DFT results

BaPtBi in P$\bar{6}$m2, No. 187, neutral missing Pt atom (VPt), supercell size: 24 atoms by r2SCAN+D3(BJ)-ATM+SOC (remark: doubtful) → electronic DOS in a window of about ±0.4 eV centered on the Fermi energy 0.605 states/eV per atom
PtIn$_{6}$ in P4/mmm, No. 123 by WC → electronic DOS in a window of about ±0.4 eV centered on the Fermi energy 0.476 states/eV per atom
ordered Hf$_{0.5}$Ti$_{1.5}$P in I4mm, No. 107, neutral missing Hf atom (VHf), supercell size: 30 atoms by DFT (PBEsol) → electronic DOS in a window of about ±0.4 eV centered on the Fermi energy 0.700 states/eV per atom
LaPd$_{9}$In$_{2}$ in P4/mmm, No. 123, neutral missing Pd atom (VPd) (site 2 of 4), supercell size: 24 atoms by DFT (PBEsol) → electronic DOS in a window of about ±0.4 eV centered on the Fermi energy 0.594 states/eV per atom
CuSbTe in P2$_{1}$3, No. 198 by r2SCAN+SOC → electronic DOS in a window of about ±0.4 eV centered on the Fermi energy 0.502 states/eV per atom
Cu$_{3}$AgBi$_{2}$O$_{6}$ in P2$_{1}$/c, No. 14 by AM05 → electronic DOS in a window of about ±0.4 eV centered on the Fermi energy 0.424 states/eV per atom
CaCrNiAs$_{2}$ in I$\bar{4}$m2, No. 119 by DFT (r2SCAN) (remark: doubtful) → electronic DOS in a window of about ±0.4 eV centered on the Fermi energy 0.375 states/eV per atom, spin polarization P close to the Fermi level 64.15 %, maximum atom-resolved spin moment 2.742 μB
Ca2LaN2 in R-3m by HSE06+D3(BJ) → electronic DOS in a window of about ±0.4 eV centered on the Fermi energy 0.140 states/eV per atom